Within HSE06 hybrid DFT, Ru substituting for Ge in orthorhombic MgGeN2 (space group Pna21) (1 in 8) is found to have a length of lattice vector a of 5.531 Å, a lattice parameter b of 6.614 Å, a cell length c of 5.174 Å, a ⟨dNN⟩ (dopant site, 4-fold coordination) of 1.937 Å and a ΔV_atom/V_atom of 1.149 %.
Within DFT (PBEsol), a (010)-oriented surface of orthorhombic TaW₂Mo (space group Imm2) (11.2 Å slab) is found to have a surface formation energy of 3.29 J/m^2.
Within r2SCAN meta-GGA, a (100)-oriented surface of tetragonal BaFeSi₃ (space group I4mm) (12.7 Å slab) is found to have a net magnetization of 0.36 μB/atom.
Within HSE06 hybrid DFT, a neutral tellurium-site vacancy (V_Te) (next to 2 Sn and 1 Zr) in orthorhombic ZrSnTe₄ (space group Imma) (24-atom supercell, elemental reference states) (remark: doubtful: it includes the strain energy of another functional's geometry) is found to have a formation energy of 0.33 eV.
Within DFT (PBEsol), rhombohedral barium zirconate (space group R3̄) is found to have a me* of 0.51 m₀.
A (110)-oriented surface of monoclinic nickel pyrophosphate (space group C2/m) (14.9 Å slab) was studied in sX-LDA (remark: not the ground state), where its maximum site-projected spin moment equals 1.855 μ_B.
Within r2SCAN+rVV10+SOC, a neutral antimony-site vacancy (V_Sb) (4-fold site) in tetragonal Ca₂Pd₄InSb₃ (space group P4̄m2) (supercell size: 30 atoms) is found to have a mean density of states in a window of roughly ±0.4 eV centred on EF of 0.495 states/eV per atom.
MoP (space group I41md) was studied in HSE06 hybrid DFT, where its mean density of states in a window of roughly ±0.2 eV centred on EF equals 0.451 states/eV per atom and its mean Fermi velocity ⟨vF⟩ equals 5.061 10⁵ m/s.
triclinic Al₅Ga₃N₄P₄ (space group P1) was studied in HSE06 hybrid DFT, where its calculated Eg equals 1.10 eV.
tetragonal RhGa₄ (space group P4̄2₁c) was studied in DFT-LDA (remark: doubtful: it includes the strain energy of another functional's geometry), where its E_f equals -0.33 eV/atom.
A (101̄1)-oriented surface of hexagonal LaC₈ (space group P6/mmm) (9.5 Å slab) was studied in HSE06 hybrid DFT (remark: doubtful: it includes the strain energy of another functional's geometry), where its surface formation energy equals 1.57 J/m^2.
Within r2SCAN meta-GGA, rhombohedral Sr₃CaHf₄Sb₈ (space group R3̄m) is found to have an E_f of -0.91 eV/atom.
A (100)-oriented surface of orthorhombic MgLaNO (space group Pca2₁) (14.2 Å slab) was studied in AM05, where its electron affinity χ equals 1.58 eV.
Vanadium at the molybdenum position (site 1 of 3) in trigonal WMo₃SSe₇ (space group P3m1) (substituted fraction x = 1/12) was studied in HSE06 hybrid DFT (remark: doubtful: the moment doesn't fit the electron count, so bands are partly filled on this k-mesh), where its net spin magnetic moment per cell equals 0.500 μ_B and its maximum site-projected spin moment equals 1.095 μ_B.
Within BEEF-vdW, tetragonal diiron silicide (space group P4/mmm) (remark: doubtful: it includes the strain energy of another functional's geometry) is found to have an E_f of -0.28 eV/atom. Measurements on Fe2Si (phase not stated) find a formation enthalpy of -77.9 kJ/mol.
Tungsten at the hafnium position (W_Hf) in tetragonal HfRuGa₅ (space group P4/mmm) (substituted fraction x = 1/4) was studied in DFT (PBEsol), where its substitution energy E_sub equals 2.79 eV.
A (110)-oriented surface of tetragonal SrHN (space group I4mm) (7.9 Å slab) was studied in r2SCAN meta-GGA (remark: doubtful: the cell's symmetry or starting geometry may have kept it from a lower structure), where its surface formation energy equals 0.29 J/m^2.
The (001) surface of Ag2TlAsS4 (space group I222) (12.1 Å film) was studied in v2-sregTM, where its calculated minimum direct band gap equals 1.450 eV.
Within TASK, a (100)-oriented surface of orthorhombic Ba₂CdAsBi (space group Cmc2₁) (7.1 Å slab) is found to have an IP of 3.18 eV.
A (100) film of Zr4PtCu (about 10 Å thick) was studied in HSE06 hybrid DFT, where its mean density of states in a window of roughly ±0.2 eV centred on EF equals 0.874 states/eV per atom.
Within DFT (PBEsol), the (110) surface of MnRu5Al4 (space group P4/mmm) (6.3 Å film) is found to have a mean density of states in a window of roughly ±0.2 eV centred on EF of 1.054 states/eV per atom, a spin polarization ratio near the Fermi energy of 4.97 % and a maximum site-projected spin moment of 2.944 μ_B.
Lead at the indium position (Pb_In) (site 2 of 4) in orthorhombic In₄GaAlSb₆ (space group Pmm2) (substituted fraction x = 1/8) was studied in HSE06 hybrid DFT, where its substitution energy E_sub equals 0.29 eV.
hexagonal Ru₃Ge (space group P6₃/mmc) was studied in DFT-LDA, where its E_f equals 0.12 eV/atom.
Within PBEsol+DMFT, a (101)-oriented slab of V₂Fe₃Al (~11 Å thick ({310} of the parent cubic lattice)) is found to have a largest local d moment surviving at long times in the paramagnet of 1.328 μ_B, a largest unscreened (instantaneous) d-shell local moment of 2.120 μ_B and an effective mass enhancement of 2.019.